Simulation summary

At the r2SCAN level, monoclinic KErP2S7 (P2_1/c, no. 14) shows a nearest-neighbour bond length d(P–S) of 2.00 Å, a nearest-neighbour bond length d(Er–S) of 2.74 Å and a nearest-neighbour bond length d(K–S) of 3.27 Å.

At the r2SCAN level, BaRh2In2 (I4/mmm) shows a nearest-neighbour bond length d(Rh–In) of 2.64 Å and a nearest-neighbour bond length d(Ba–Rh) of 3.59 Å.

At the r2SCAN level, orthorhombic EuB5O7F3 (Cmc2_1, no. 36) shows a nearest-neighbour bond length d(B–O) of 1.36 Å, a nearest-neighbour bond length d(B–F) of 1.42 Å and a nearest-neighbour bond length d(Eu–F) of 2.45 Å.

According to r2SCAN, Y2PdIn (P4/mmm) has a nearest-neighbour bond length d(Y–Pd) of 3.03 Å and a nearest-neighbour bond length d(Y–In) of 3.28 Å.

At the r²SCAN+rVV10 level, tetragonal Tl2PbBr2F2 (I4/mmm, no. 139) shows a nearest-neighbour bond length d(Pb–F) of 2.37 Å, a nearest-neighbour bond length d(Pb–Br) of 3.03 Å and a nearest-neighbour bond length d(Tl–Br) of 3.19 Å.

According to r2SCAN, hexagonal LaAu2Ga intermetallic (P6_3/mmc, no. 194) has a nearest-neighbour bond length d(Au–Ga) of 2.78 Å and a nearest-neighbour bond length d(La–Au) of 3.13 Å.

At the r2SCAN level, monoclinic Zr2Nb4C3P3 (C2/c, no. 15) shows a nearest-neighbour bond length d(Nb–C) of 2.24 Å, a nearest-neighbour bond length d(Zr–C) of 2.31 Å and a nearest-neighbour bond length d(Nb–P) of 2.60 Å.

According to r2SCAN, rhombohedral LaNi4CuGa2 intermetallic (R-3m, no. 166) has a nearest-neighbour bond length d(Ni–Cu) of 2.33 Å, a nearest-neighbour bond length d(Ni–Ga) of 2.40 Å and a nearest-neighbour bond length d(La–Ni) of 2.99 Å.

At the r2SCAN level, monoclinic AgCuSe2 (silver copper selenide) (C2/m, no. 12) shows a nearest-neighbour bond length d(Cu–Se) of 2.36 Å and a nearest-neighbour bond length d(Ag–Se) of 2.56 Å.

According to r²SCAN+rVV10, monoclinic Sr3Mg2Bi4 intermetallic (C2/m, no. 12) has a nearest-neighbour bond length d(Mg–Bi) of 2.93 Å and a nearest-neighbour bond length d(Sr–Bi) of 3.36 Å.

According to r²SCAN+rVV10, triclinic C12H14Fe2N4O4S2 (P-1, no. 2) has a nearest-neighbour bond length d(C–S) of 1.82 Å.

At the r2SCAN level, orthorhombic CrNiIr2 intermetallic (Pmmm, no. 47) shows a nearest-neighbour bond length d(Ni–Ir) of 2.61 Å and a nearest-neighbour bond length d(Cr–Ir) of 2.62 Å.